Compound  Symmetry  System  Method  Remark  Isotropic ²⁷Al hyperfine coupling a [MHz]  Axial ²⁷Al hyperfine coupling b (A∥ = a + 2b) [MHz]
θ-Al2O3  C2/m  aluminum vacancy defect paired with a gallium dopant on an aluminum site, charge -2, spin 1/2, on the Al site with 4 O at a mean 1.77 Å and the Al site with 4 O at a mean 1.77 Å, about C1 symmetry, nucleus: Al with 6 O at 1.84 to 2.05 Å, 1.89 Å from the atom with the most spin  r²SCAN on HSE06 geometries  the isotropic part lacks core polarization  -25.1  1.03
AlN  -  zirconium dopant on an aluminum site paired with a carbon dopant on a nitrogen site, charge -1, spin 1/2, about Cs symmetry, nucleus: Al with 1 C at 1.91 Å and 3 N at 1.91 to 1.93 Å, 3.29 Å from the atom with the most spin  HSE06  rough, as it's sensitive to the k-mesh; the isotropic part lacks core polarization  26.6  1.84